{"formula": "MnFePdNi", "sg": "P3m1, No. 156", "case": "point defect Pt_Ni, 25% Pt-doped", "xc": "r2SCAN meta-GGA", "density of states N(E) averaged over approximately EF ± 0.4 eV [states/eV per atom]": 0.629, "degree of spin polarisation around EF [%]": -31.82, "largest local spin magnetic moment μ_spin [μ_B]": 3.439}
{"formula": "CaLaPt4", "sg": "F-43m", "xc": "r2SCAN meta-GGA", "density of states N(E) averaged over approximately EF ± 0.4 eV [states/eV per atom]": 0.564}
{"formula": "AlSi2O6", "sg": "C222, No. 21", "case": "neutral point defect Al_Si, 36 atoms/cell", "xc": "r2SCAN meta-GGA", "density of states N(E) averaged over approximately EF ± 0.4 eV [states/eV per atom]": 0.651}
{"formula": "Nb4W3C3N4", "sg": "P3m1, No. 156", "case": "point defect As_N (site 4 of 4), 25% As-doped", "xc": "r2SCAN meta-GGA", "density of states N(E) averaged over approximately EF ± 0.4 eV [states/eV per atom]": 0.262}
{"formula": "Sc2Rh4ZnSn", "sg": "R-3m", "case": "In substituting for Zn, 1 in 4", "xc": "r2SCAN meta-GGA", "density of states N(E) averaged over approximately EF ± 0.4 eV [states/eV per atom]": 0.405}
{"formula": "Sr2PdGa10", "sg": "I4/mmm, No. 139", "xc": "HSE06 hybrid DFT", "remark": "doubtful", "density of states N(E) averaged over approximately EF ± 0.4 eV [states/eV per atom]": 0.223}
{"formula": "Fe2B3", "sg": "P6_3/mmc, No. 194", "case": "point defect Ni_Fe, 25% Ni-doped", "xc": "DFT (PBEsol)", "density of states N(E) averaged over approximately EF ± 0.4 eV [states/eV per atom]": 0.407}
{"formula": "MgTiNi4", "sg": "F-43m", "case": "Au substituting for Ni, 1 in 16", "xc": "BEEF-vdW", "density of states N(E) averaged over approximately EF ± 0.4 eV [states/eV per atom]": 0.928}